Calculated properties

amorphous gallium-zinc oxide (1:5 Ga:Zn), Zn atom (neighbours O at 1.94, 2.10 and 2.13 Å; H at 1.68 Å; nearest metal Zn at 2.71 Å; 1.68 Å from the defect) at interstitial H (charge -1; as H on metal; nearest metals Zn at 1.7 Å, Zn at 2.0 Å, Zn at 2.2 Å, Zn at 3.0 Å and Ga at 3.2 Å) | LAK on r2SCAN geometries (remark: such values missed their lab check; a learned potential made the glass; usually not the lowest form at this charge) | ⁶⁷Zn quadrupole coupling C_Q (eQV_zz/h) 25.0 MHz | η (EFG) 0.43
an N vacancy near the interface of Al2SiO5 on GaN(0001), 1.5 Å into the GaN from interface 1, the Ga face, (0001), of GaN against Al2SiO5, total charge +2, reaction: H in the N vacancy → the vacancy + H on a nearby anion | r2SCAN + harmonic transition-state theory (remark: one path at one site in one model; only H's modes are counted; no tunnelling; not checked against measurements) | hydrogen/deuterium rate ratio of the forward reaction at 125 °C 1.7 | hydrogen/deuterium rate ratio of the forward reaction at 400 °C 1.5 | hydrogen-to-deuterium isotope effect on the backward reaction rate at 125 °C 5.4 | hydrogen-to-deuterium isotope effect on the backward reaction rate at 400 °C 2.7
reaction Ir(Me-amd)(CO)2* → Ir(CH3NC(CH3)NCH2)(CO)2* + H* on Al/Ir-terminated IrAl(110), Me-amd: N,N'-dimethylacetamidinate | RPBE//rev-vdW-DF2 | transition-state energy relative to the adsorbed reactant 0.54 eV | energy of the activated complex relative to the reactant in the gas phase -0.39 eV
gaseous AlCl(NH2)2, name: diamidochloroaluminium | binary-encounter-Bethe (BEB) theory on Hartree-Fock orbitals with an ωB97M-V threshold (remark: not checked against measurements) | σ_ion (total, electron impact, 70 eV) 10.8 Å² | σ_ion (total, electron impact, 100 eV) 10.5 Å² | σ_ion (total, electron impact, 200 eV) 8.22 Å² | σ_ion (total, electron impact, 500 eV) 4.78 Å² | σ_ion (total, electron impact, 1000 eV) 2.88 Å²
bare Pt(111), one impact of a neutral 6.8 eV Xe atom, incident at 30° from the normal, on a line that passes 0.92 Å from Pt at the top and 1.86 Å from Pt at the top, slab at 0 K, at the moment of the greatest force on the projectile | DFT-r2SCAN (remark: not checked against measurements; one trajectory, not a mean) | potential energy referenced to the undisturbed surface and a distant projectile 3.85 eV
H-terminated AlN(0001)-(2×2) with N adatoms, reaction GaCl(g) → GaCl* (adsorption of a growth species), 1.00 nm² cell | HSE06-D3(BJ)//r2SCAN+rVV10 (remark: not checked against measurements; a bond of the slab itself opens) | adsorption energy E_ads (negative if bound) -1.41 eV
polar orthorhombic Hf0.5Zr0.5O2 (space group 29) with cation-site La at 6.25% and compensating O vacancies on 1.56% of the O sublattice, (001) film at +1% biaxial strain, one quasi-random Hf15Zr15La2O63 cell, lowest unconstrained path found for polarization reversal in 32 formula units | HSE06 on r2SCAN+rVV10 geometries (remark: not checked against measurements) | barrier height for polarization switching 12.6 meV per formula unit
gaseous NbOCl3⁺, doublet, cation of: trichlorooxoniobium | ωB97X-D3(BJ) | lowest Hirshfeld atomic spin density among the Cl atoms 0.01 | maximum Hirshfeld atomic spin population for Cl 0.10
a free-standing (001) film of 6 cation layers cut from tetragonal (P42/nmc) HfO2, indexed on a 3.6 × 3.6 × 5.2 Å cell, with 2 × (O added as a peroxide) on each face per 25 Å² cell | HSE06 on r2SCAN+rVV10 geometries (remark: not checked against measurements; it may have no barrier to the lower form; only metastable; the k-mesh can miss a band edge) | IE (higher-E_vac face) 8.73 eV | surface ionization potential on the side where the vacuum level lies lower 7.09 eV | E_vac − E_CBM at the surface with the higher vacuum level 4.62 eV | lower-vacuum-level-side electron affinity 2.98 eV | theoretical energy gap (counting any surface states) 4.11 eV
amorphous Sc2O3, reaction Sc-O + H2O → Sc-OH + H-O of one molecule with one Sc-O bond, at one 2.02 Å bond picked for a low transition state, with the attacked Sc bonded to 6 O, and the leaving O to 3 Sc at angles of 98° and 123° to the bond | r2SCAN on r2SCAN+rVV10 geometries (remark: not checked against measurements; a learned potential made the glass; other bonds change too; the search is unsure in glasses with a metal) | energy of the molecular precursor state relative to the gas-phase molecule plus the empty glass 0.08 eV
reaction between the adsorbates Ti(N(CH3)2)2Cl2 and AlI3 that leaves Ti(N(CH3)2)2Cl and AlClI3 bound to the aluminum-terminated (110) face of Al3Ti | harmonic transition-state theory on r2SCAN+rVV10//rev-vdW-DF2 (remark: the same calculation in rev-vdW-DF2 missed its lab check on barriers; a bond is so stretched that an adsorbate may be little more than its pieces; may include the slab's own magnetism; the program warned about an electronic state; only an estimate, as no saddle converged; further bonds break past the saddle) | log10 of the reverse rate coefficient in s⁻¹ per surface site at 300 °C, for unit coverages of the reacting species 6.7
a-SiO2 with a surface OH coverage of 4.1 per nm², MoO2Cl2 adsorbed on a full inhibitor layer of CF3COOH (bound by CF3COOH + OH* → C2O2F3* + H2O; 3.4 per nm²), 1.45 nm² cell | r2SCAN+rVV10 (remark: one patch of a glass that a learned potential made; the slab has a lower form) | d_min(Mo_molecule–O_inhibitor) 2.70 Å | z(Mo, precursor) − z(top heavy atom, undisturbed layer) -0.1 Å | net charge of the adsorbed molecule by Bader charge analysis 0.01 e